| crystal | symmetry | system | functional | remark | result | experiment |
|---|---|---|---|---|---|---|
| α-strontium disilicide | - | - | DFT-PBE | - | lattice constant a 6.561 Å; density 3.382 g/cm³; mean distance to the nearest neighbour 2.690 Å | a = 6.515 Å (cubic, about 1.5 wt% Ca impurity, X-ray powder diffraction), density 3.401 g/cm³ (X-ray) |
| CsAgFCl | P4/mmm | - | DFT-PBEsol | doubtful | hole mass (harmonic mean over directions) 0.925 m_e | - |
| ordered ZnSn0.5Ge0.5O3 | R3, #146 | under biaxial strain of +1.6% in the (0001) plane | rigid-ion Morse (force field) | - | volume 10 Å³/atom | - |
| Fe3CoPtNi | P4mm | - | DFT (LDA) | - | calculated band gap 0.0 eV | - |
| AlNi2 | P-3m1, #164 | under biaxial strain of +1% in the (11-20) plane | DFT (LDA) | - | lattice constant a 3.960 Å; lattice constant c 4.908 Å; density 7.255 g/cm³; mean distance to the nearest neighbour 2.379 Å; shortest distance from Ni to its first shell of neighbours 2.342 Å; longest distance from Ni to its first shell of neighbours 2.949 Å | - |
| ordered Mg0.5Cd0.5Sn0.5Ge0.5O3 | R3, #146 | under biaxial strain of +3% in the (0001) plane | GLLB-SC | - | hole mass (harmonic mean over directions) 2.140 m_e | - |
| Al3BN4 | Pm, #6 | P = 4 GPa | DFT-r2SCAN | - | calculated smallest direct gap 4.879 eV | - |
| BC2Tl2 | I4/mmm, #139 | - | DFT-PBE | - | density of states within about 0.2 eV of the Fermi level 0.357 states/eV per atom | - |